Simulation summary

compound, space group, case, theory, remark, result
copper dialuminide, I4/mcm, "Bi diffusion by exchange with a vacancy, on Al's site, paired with a vacancy of Al", RPBE on r2SCAN geometries, the same calculation in r2SCAN missed its lab check; an upper bound, activation energy of diffusion at a fixed vacancy concentration 0.39 eV
the reaction W(C6H6)* + O* → W(cyclo[CCHCHCHCHCH])* + OH* on W(110), -, -, harmonic transition-state theory on r2SCAN+rVV10//rev-vdW-DF2, "the same calculation in rev-vdW-DF2 missed its lab check on barriers; an adsorbate's ring lies on the surface, and has nearly left its metal; the barrier may be far too high, as the path may not begin at the reactant's lowest pose", "log10(kf/s⁻¹) at 200 °C, per site at unit coverages -9.0; log10(kf/s⁻¹) at 300 °C, per site at unit coverages -5.0; log10(kf/s⁻¹) at 400 °C, per site at unit coverages -2.2; log10 of the backward rate constant in site⁻¹ s⁻¹ at 300 °C and unit coverages 1.4"